First-principles data

| formula | space group | theory | remark | B_0 [GPa] |
|---|---|---|---|---|
| La2AsO2 | I4/mmm, no. 139 | SevenNet-l3i5 (machine-learned potential) | - | 54 |
| MnLaAsO6 | P312, no. 149 | PBEsol | - | 161 |
| Mg2Hg2Se3S | Pm | PET-OMAD-S (machine-learned potential) | - | 49 |
| Cr3Ta4 | I4/mmm, no. 139 | MACE-MPA-0 (machine-learned potential) | - | 241 |
| NaZnP | P-6m2 | PET-OMAD-S (machine-learned potential) | - | 44 |
| Pb2IrBiO6 | R-3 | PBEsol | - | 118 |
| In3Lu6PN2 | C2/m, no. 12 | PBEsol | - | 88 |
| PtN2O2 | R-3m, no. 166 | LDA | doubtful: it relaxed to a cell whose proportions differ from the given one's by over 8% | 60 |
| TaBrCl | P3m1, no. 156 | LDA | - | 54 |
| BeScAlSe4 | I-4 | PBEsol | - | 40 |
| WCu2Al | P4mm | PBEsol | - | 187 |
| Hg3GaNi2Co2 | Fmmm, no. 69 | MACE-MPA-0 (machine-learned potential) | - | 124 |
| TaZrCo4Si4 | Cmmm, no. 65 | HSE06 | - | 224 |
| BiSc2NaO6 | R3, no. 146 | PBEsol | - | 121 |
| ordered Hg0.6Zn0.4Te | I-4m2, no. 119 | PBEsol | - | 45 |
| ordered In0.5Ga0.5Y2Sb3 | Cm, no. 8 | MACE-MPA-0 (machine-learned potential) | - | 40 |